We ran r2SCAN+U on KPbVO₄ (space group P3̄m1) (without spin polarization) and found that its density is 5.26 g/cm³. We ran r2SCAN on Gd₂ZnSi₂ (space group P4/mbm) and found that its density is 6.96 g/cm³, its cohesive energy is 4.44 eV/atom and its states at Fermi level is 0.27 per eV per atom.